Computed values

formula, symmetry, method, result
ordered BaMg0.75Zn0.25, "P4/mmm, #123", PET-OMAD-S (machine-learned potential), E_f -0.05 eV/atom
ordered MgCu2Si0.5Ge0.5S3Se, "Cm, #8", r2SCAN, minimum first-shell distance around Mg 2.442 Å; longest Mg–neighbour distance in the first coordination sphere 2.582 Å